Compound  System  Functional  Remark  Solution energy (taking up β-Ga2O3 and giving off rutile TiO2) [eV per Ga]
free-standing TiO₂ in the rutile structure (P42/mnm, (110) slab, thickness = 6 cation layers)  2×1 cell, bare, doped with 2 Ga for Ti and 1 O vacancy per 38 Å² cell, dopants in the middle layers  one-shot HSE06 on r2SCAN+rVV10 orbitals and geometries  not checked against measurements  0.876